Simulation summary

In2O2Te (I4/mmm), on the lattice of Bi2O2Te
functional: PBE
DOS within ~0.2 eV of EF: 0.395 states/eV per atom

RbCd4As3 (R-3m), +1% biaxial strain in the (0001) plane
functional: PBE
remark: doubtful
DOS within ~0.2 eV of EF: 0.039 states/eV per atom

NaGaSeTe (R3m)
functional: PBE+D3(BJ)
DOS within ~0.2 eV of EF: 0.835 states/eV per atom
mean carrier speed at the Fermi energy: 3.602 10⁵ m/s

V2CO (P-6m2)
functional: r2SCAN
remark: doubtful
DOS within ~0.2 eV of EF: 0.128 states/eV per atom

AlB2-type TaB2 (P6/mmm), +1.5% biaxial strain in the (0001) plane
functional: PBE
DOS within ~0.2 eV of EF: 0.339 states/eV per atom
mean carrier speed at the Fermi energy: 8.500 10⁵ m/s
E_strain: 6.422 meV/atom
average in-plane stress (tensile positive): 7.728 GPa

CrNb2S6, 2D sheet
functional: PBEsol
remark: doubtful
DOS within ~0.2 eV of EF: 0.297 states/eV per atom

CoPt2NiSi4 (Pm), at 3 GPa
functional: r2SCAN
DOS within ~0.2 eV of EF: 0.271 states/eV per atom

alpha-MoB, +3% uniaxial strain along [100]
functional: PW91
DOS within ~0.2 eV of EF: 0.348 states/eV per atom

NbSiC2 (P6_3mc)
functional: LDA
DOS within ~0.2 eV of EF: 0.410 states/eV per atom
isotropic shear modulus μ (Hill approximation): 85.03 GPa
VRH Young's modulus: 224.5 GPa
second-order elastic constant C11: 373.7 GPa
second-order elastic constant C12: 117.8 GPa
second-order elastic constant C13: 118.8 GPa

FePdPt2 (P4/mmm), on the lattice of FePdNi2
functional: PBEsol
DOS within ~0.2 eV of EF: 1.130 states/eV per atom
spin polarization around the Fermi energy: -40.36 %
maximum local spin moment: 2.758 Bohr magnetons

LuHg (Pm-3m), on the lattice of LuAu
functional: vdW-DF-cx
DOS within ~0.2 eV of EF: 0.744 states/eV per atom
mean carrier speed at the Fermi energy: 4.723 10⁵ m/s
isotropic shear modulus μ (Hill approximation): 44.13 GPa
VRH Young's modulus: 119.3 GPa
second-order elastic constant C11: 162.1 GPa
second-order elastic constant C12: 120.1 GPa

MnTiS2Br2 (Pmm2)
functional: TPSS
DOS within ~0.2 eV of EF: 0.539 states/eV per atom
spin polarization around the Fermi energy: -22.06 %
maximum local spin moment: 3.849 Bohr magnetons